hafnium zirconate (space group Pc), nearest-neighbor H_i–Sr_Hf pair, polar orthorhombic phase, alternating Hf/Zr (001) layers, charge state 0, S = 1/2, approximately C1 symmetry
functional: DD-PBE0 on HSE06 geometries
remark: this charge is never the stable one
summed spin population Σρ(H): 0.00 electrons
summed spin population Σρ(Hf): -0.02 electrons
summed spin population Σρ(O): 1.00 electrons
summed spin population Σρ(Sr): 0.02 electrons
summed spin population Σρ(Zr): -0.01 electrons

monoclinic HfO2 (space group P21/c), W on Hf's site next to interstitial H, charge +1, spin 1, about C1 symmetry
functional: PBEsol on HSE06 geometries
summed spin population Σρ(H): 0.02 electrons
summed spin population Σρ(Hf): 0.09 electrons
summed spin population Σρ(O): 0.48 electrons
summed spin population Σρ(W): 1.41 electrons